Calculated properties

With HSEsol, we obtain for YTaAs (space group I4/mmm) (+1.5% biaxial strain in the (001) plane) (remark: without LO-TO splitting) a highest zone-center phonon frequency of 219 cm⁻¹.
With LDA, we obtain for Ba2CaTe3 (space group P-3m1, #164) (remark: without LO-TO splitting) a highest zone-center phonon frequency of 190 cm⁻¹.